DFT results

Calculations on S5SeW2Zr (Cm) (in the ZrHf2SeS5 lattice) with r²SCAN+rVV10 yield a density of states within about 0.2 eV of the Fermi energy of 0.700 states/eV per atom.
Calculations on BaFe2O6Sn (P4/mmm) with MS-PBEl (remark: doubtful) yield a density of states within about 0.2 eV of the Fermi energy of 0.307 states/eV per atom.
Calculations on TiCo7 (P-6m2) (-1.5% biaxial strain in the (0001) plane) with v2-sregTM (remark: doubtful) yield a density of states within about 0.2 eV of the Fermi energy of 1.012 states/eV per atom, a spin polarisation near the Fermi level of -60.39 % and a largest local spin magnetic moment μ_spin of 1.567 μ_B.
With WC, we obtain for AuBiLi2 (Cmcm) a density of states within about 0.2 eV of the Fermi energy of 0.137 states/eV per atom.
Calculations on CoNi6Pt (Pmm2) with PBEsol yield a density of states within about 0.2 eV of the Fermi energy of 1.495 states/eV per atom, a spin polarisation near the Fermi level of -75.00 % and a largest local spin magnetic moment μ_spin of 1.847 μ_B.
Calculations on Mn4Fe3Pd (Fmmm) with r²SCAN yield a density of states within about 0.2 eV of the Fermi energy of 1.063 states/eV per atom, a spin polarisation near the Fermi level of -19.78 % and a largest local spin magnetic moment μ_spin of 3.209 μ_B.
Calculations on NiAs-type IrSn (P6_3/mmc) (under biaxial strain of +0.75% in the (11-20) plane) with LDA yield a density of states within about 0.2 eV of the Fermi energy of 0.392 states/eV per atom, an average Fermi velocity of 7.774 10⁵ m/s, a total energy per atom referenced to zero strain of 1.242 meV atom⁻¹ and an average in-plane stress (tensile positive) of 1.260 GPa.
With PBEsol+SOC, we obtain for iron trihydride (Pm-3m) a density of states within about 0.2 eV of the Fermi energy of 0.460 states/eV per atom, a largest local spin magnetic moment μ_spin of 0.620 μ_B and a largest orbital moment magnitude on any atom of 0.032 μ_B.
Calculations on CrFeGaRu (F-43m) with TM yield a density of states within about 0.2 eV of the Fermi energy of 0.869 states/eV per atom, an average Fermi velocity of 1.584 10⁵ m/s, a spin polarisation near the Fermi level of 90.08 % and a largest local spin magnetic moment μ_spin of 1.417 μ_B.
With r²SCAN, we obtain for AlAuSeTe (P4mm) (at 4 GPa) a density of states within about 0.2 eV of the Fermi energy of 0.216 states/eV per atom.
With LDA, we obtain for Co2NiSn (P4/mmm) (in the Pd2NiSn lattice) a density of states within about 0.2 eV of the Fermi energy of 1.675 states/eV per atom, an average Fermi velocity of 1.262 10⁵ m/s, a spin polarisation near the Fermi level of -80.99 % and a largest local spin magnetic moment μ_spin of 1.068 μ_B.
Calculations on GePdTi (P-62m) with PBEsol yield a density of states within about 0.2 eV of the Fermi energy of 0.539 states/eV per atom.
With HSE06, we obtain for ScPdNiGa (F-43m) a density of states within about 0.2 eV of the Fermi energy of 0.394 states/eV per atom and an average Fermi velocity of 7.685 10⁵ m/s.
Calculations on BaIrRhSn2 (I-4m2) (under biaxial strain of -1.2% in the (100) plane) with HSE06 yield a density of states within about 0.2 eV of the Fermi energy of 0.267 states/eV per atom, a total energy per atom referenced to zero strain of 2.782 meV atom⁻¹ and an average in-plane stress (tensile positive) of -1.573 GPa.
With r²SCAN, we obtain for CdZn2BiSb (P-3m1) (-1.5% biaxial strain in the (0001) plane) a density of states within about 0.2 eV of the Fermi energy of 0.297 states/eV per atom, a total energy per atom referenced to zero strain of 3.743 meV atom⁻¹ and an average in-plane stress (tensile positive) of -1.526 GPa.
With LDA, we obtain for Ga2Li2MgSr (P-3m1) a density of states within about 0.2 eV of the Fermi energy of 0.474 states/eV per atom.
With r²SCAN, we obtain for Al4CoHf2 (Cm) a density of states within about 0.2 eV of the Fermi energy of 0.590 states/eV per atom.
Calculations on lanthanum hexaboride (Pm-3m) (in the CaB6 lattice) with r²SCAN yield a density of states within about 0.2 eV of the Fermi energy of 0.121 states/eV per atom, a shear modulus (VRH average) of 142.5 GPa, a Hill Young's modulus E_H of 341.2 GPa, a single-crystal elastic constant C11 of 508.9 GPa, a single-crystal elastic constant C12 of 27.47 GPa and a single-crystal elastic constant C44 of 98.88 GPa. Experiment gives unstrained LaB6 (Pm-3m) a Young's modulus of 400 GPa, a C11 of 474 GPa (single crystal, 200 K, ultrasonic), a C12 of 18 GPa (single crystal, 200 K, ultrasonic) and a C44 of 84 GPa (single crystal, 200 K, ultrasonic).
With r²SCAN, we obtain for GeMo3Si5 (I4mm) (+2% biaxial (110) strain at constant perpendicular cell length) a density of states within about 0.2 eV of the Fermi energy of 0.079 states/eV per atom, a total energy per atom referenced to zero strain of 17.93 meV atom⁻¹ and an average in-plane stress (tensile positive) of 10.04 GPa.
Calculations on CoIrMnPb (F-43m) (in the MnIrCoGe lattice) with optB88-vdW yield a density of states within about 0.2 eV of the Fermi energy of 0.297 states/eV per atom, an average Fermi velocity of 5.684 10⁵ m/s, a spin polarisation near the Fermi level of 55.20 % and a largest local spin magnetic moment μ_spin of 3.293 μ_B.
With MS2, we obtain for CuNbPtW (Pmm2) a density of states within about 0.2 eV of the Fermi energy of 0.690 states/eV per atom and an average Fermi velocity of 3.884 10⁵ m/s.
With PBEsol, we obtain for Ru7Rh2Ni (P3m1) (-4.5% biaxial strain in the (0001) plane) a density of states within about 0.2 eV of the Fermi energy of 0.969 states/eV per atom, a total energy per atom referenced to zero strain of 130.2 meV atom⁻¹ and an average in-plane stress (tensile positive) of -39.00 GPa.
Calculations on AlAuBaH6 (F-43m) with PBEsol yield a density of states within about 0.2 eV of the Fermi energy of 0.130 states/eV per atom.
Calculations on Al3Cu2Pd (P4/mmm) (under biaxial strain of +1.6% in the (001) plane) with PBEsol yield a density of states within about 0.2 eV of the Fermi energy of 0.260 states/eV per atom, a total energy per atom referenced to zero strain of 2.734 meV atom⁻¹ and an average in-plane stress (tensile positive) of 2.403 GPa.